Calculated properties

With r²SCAN, we obtain for KLi6IrO6 in R-3m an electron density of states mass of 16 m_e, an effective density of conduction states at 300 K of 1.7e+21 per cm³, a distance to the next conduction band of its spin of 0.00 eV, a hole mass of 11 m_e, a hole density of states mass of 10 m_e and an effective density of valence states at 300 K of 8.1e+20 per cm³. Calculations on Y3PdO6 in R-3 with r²SCAN yield a mean Bader charge (Y) of 2.22 e, a mean Bader charge (Pd) of 1.23 e and a mean Bader charge (O) of -1.31 e. Calculations on MgV2O4 in I4_1/a with r2SCAN+U yield a mean spins with what they induce (V) of 2 μB. Calculations on LiTl2PuBr6 in P2_1/c with r2SCAN+U yield a mean Bader basin volume (Li) of 4.1 Å³, a mean Bader basin volume (Tl) of 32.8 Å³, a mean Bader basin volume (Pu) of 21.2 Å³ and a mean Bader basin volume (Br) of 39.0 Å³. With r²SCAN, we obtain for Ag2In2SiS6 in Cc a distance to the next valence band of 0.09 eV. With r2SCAN+rVV10, we obtain for PbS2 in Pa-3 a bulk over shear modulus of 5.73, a longitudinal sound speed of 3.30 km/s, a transverse sound speed of 1.24 km/s, a mean sound speed of 1.41 km/s, a Debye temperature of 139 K and a minimum lattice thermal conductivity of 0.36 W/(m K). Calculations on Sc4Co2RhGa in R-3m with r²SCAN yield a nearest neighbours (Sc–Rh) of 2.72 Å, a nearest neighbours (Sc–Co) of 2.76 Å and a nearest neighbours (Sc–Ga) of 2.82 Å. With r²SCAN, we obtain for KZn4As3 in R-3m an electron mass (in the ab plane) of 0.089 m_e and an electron mass (along c) of 1.1 m_e. With r²SCAN, we obtain for Mg3PtH6 in Cmc2_1 a mean electron effective mass of 1.10 electron masses. With r2SCAN shifted to the HSE06 gap, we obtain for Ba3(PSe4)(PO4) in P-1 a refractive index at long wavelengths of 2.13, an electronic permittivity of 4.55, a refractive index at 589 nm of 2.24, a birefringence at long wavelengths of 0.078, a birefringence at 589 nm of 0.131 and an onset of direct absorption at 1 per μm of 2.65 eV. Calculations on YPtIn6 in P4/mmm with r²SCAN yield a nearest neighbours (In–In) of 2.71 Å, a nearest neighbours (Pt–In) of 2.76 Å and a nearest neighbours (Y–In) of 3.47 Å. With r²SCAN, we obtain for Sr3Ga3Si2 in Cmcm a field gradient Vzz (Si) of -2.62 ×10²¹ V/m² and a field gradient's asymmetry (Si) of 0.26. Calculations on C12H10O4PbS2 in C2/c with r2SCAN+rVV10 yield an energy above hull of 269 meV/atom, a cohesive energy of 4.95 eV/atom, a density of 2.54 g/cm³ and a formation energy with spin-orbit coupling of -0.232 eV/atom. With r2SCAN+rVV10, we obtain for yttrium nitrate in P2_1/c an elastic constant (C11) of 50.2 GPa, an elastic constant (C12) of 18.9 GPa, an elastic constant (C13) of 13.9 GPa, an elastic constant (C22) of 95.5 GPa, an elastic constant (C23) of 6.7 GPa and an elastic constant (C33) of 45.8 GPa. Calculations on Mg3Rh2PtZn3 in P-62m with r²SCAN yield a plasma frequency of 4.94 eV, a rms Fermi velocity of 6.80 ×10⁵ m/s, a resistivity times mean free path of 14.2 ×10⁻¹⁶ Ω m², a lowest plasma frequency of 4.76 eV, a highest plasma frequency of 5.27 eV and a resistivity times mean free path along best axis of 11.3 ×10⁻¹⁶ Ω m². With r2SCAN shifted to the HSE06 gap, we obtain for BaOsF6 in R-3 a calculated onset above band gap of 0.07 eV, an onset of direct absorption at 10 per μm of 2.36 eV, a direct absorption at 589 nm of 0.00 per μm and an efficiency of an ideal solar cell 0.5 μm thick by direct absorption of 4.2 %. With r²SCAN, we obtain for Ac2AgO4 in I4/mmm a volume of 16.6 Å³ per atom. Calculations on ZrFe2SiP in I4mm with r²SCAN yield an absorption of a small sphere in water (400 to 700 nm) of 14 μm²/μm³ and an absorption of a small sphere in water (700 to 1350 nm) of 6.4 μm²/μm³. Calculations on Cu2Sb3 in R-3c with r²SCAN yield a volume of 21.6 Å³ per atom. Calculations on C26H20N2S6 in P-1 with r2SCAN+rVV10 yield an electrons per atom (filled shells, C 2p) of 2.7, a band centre from the valence band top (filled shells, C 2p) of -5.37 eV, an electrons per atom (filled shells, H 1s) of 0.7, a band centre from the valence band top (filled shells, H 1s) of -5.79 eV, an electrons per atom (filled shells, N 2p) of 2.9 and a band centre from the valence band top (filled shells, N 2p) of -6.76 eV. With r²SCAN, we obtain for Ca2Ag6Ga in R-3m a shear modulus of 20.9 GPa, a Young's modulus of 57.1 GPa, a Poisson ratio of 0.36, a density of 7.10 g/cm³, a hydrostatic bulk modulus of 69.9 GPa and a universal anisotropy index of 0.34. With r²SCAN, we obtain for TaCo3 in R-3m a states at the Fermi level per eV per atom of its element (Ta 5d) of 0.15 and a states at the Fermi level per eV per atom of its element (Co 3d) of 0.87. With r2SCAN+rVV10, we obtain for Ba6BiSe2At3 in C2/m a nearest neighbours (Ba–Se) of 3.27 Å, a nearest neighbours (Ba–Bi) of 3.39 Å and a nearest neighbours (Ba–At) of 3.60 Å. Calculations on K2Na2Sm4Nb2O13 in C2/c with r²SCAN yield an elastic constant (C44) of 44.6 GPa, an elastic constant (C55) of 48.1 GPa, an elastic constant (C66) of 37.4 GPa, an elastic constant (C15) of -11.1 GPa, an elastic constant (C25) of 3.6 GPa and an elastic constant (C35) of -23.9 GPa. With r²SCAN, we obtain for Eu2O2Br in C2/m a mean Bader basin volume (Eu) of 18.4 Å³, a mean Bader basin volume (O) of 15.4 Å³ and a mean Bader basin volume (Br) of 36.2 Å³. Calculations on RhAl6 in Cmcm with r²SCAN yield a nearest neighbours (Rh–Al) of 2.51 Å. Calculations on Ti2VNi12Al in P-6m2 with r²SCAN yield an interband ε2 (0.5 eV) of 42, an interband ε2 (0.75 eV) of 47, an interband ε2 (1 eV) of 45, an interband ε2 (1.25 eV) of 51, an interband ε2 (1.5 eV) of 57 and an interband ε2 (2 eV) of 40. With r2SCAN+U, we obtain for RbIn2CrF6 in Pnnm a quadrupole coupling size (In) of 192 MHz, a highest NQR line (In) of 31.9 MHz, a field gradient Vzz (Cr) of 0.44 ×10²¹ V/m², a field gradient's asymmetry (Cr) of 0.50, a quadrupole coupling size (Cr) of 1.60 MHz and a highest NQR line (Cr) of 0.830 MHz. Calculations on AgCN4H4 in P-1 with r2SCAN+rVV10 yield a hole mass (at 19° from the normal to the bc plane) of 0.72 m_e, a hole mass (at 13° from [111]) of 1.4 m_e and a hole mass (at 21° from [01−1]) of 10 m_e. Calculations on Cs2K2IrO6 in C2/m with r2SCAN shifted to the HSE06 gap yield a refractive index at long wavelengths of 2.43, an electronic permittivity of 5.92, a refractive index at 589 nm of 2.06, a birefringence at long wavelengths of 0.384, a birefringence at 589 nm of 0.742 and an onset of direct absorption at 1 per μm of 1.43 eV. Calculations on Ta11Nb5 in Pm with r²SCAN yield a plasma frequency of 7.59 eV, a rms Fermi velocity of 5.56 ×10⁵ m/s, a resistivity times mean free path of 5.01 ×10⁻¹⁶ Ω m², a lowest plasma frequency of 7.53 eV, a highest plasma frequency of 7.66 eV and a resistivity times mean free path along best axis of 4.95 ×10⁻¹⁶ Ω m². With HSE, we obtain for BiHfIrO6 in P-31c a calculated least direct gap of 0.75 eV.